Calculated properties

When Ag₃TeSe₄ (Imma) is calculated with DFT (r2SCAN), the formation energy from the elements is -0.06 eV atom⁻¹.
When Ni₂PtCo₃Fe₂ (Pmm2) is calculated with OFR2 (remark: doubtful: it includes the strain energy of another functional's geometry), the formation energy from the elements is -0.06 eV atom⁻¹.
We ran DFT-LDA on AsS₂ (C2) (remark: doubtful: it includes the strain energy of another functional's geometry) and found that its formation energy from the elements is -0.16 eV atom⁻¹.
When Pd₂LaSb (Fm3̄m) is calculated with hybrid DFT (HSE06), the formation energy from the elements is -1.05 eV atom⁻¹.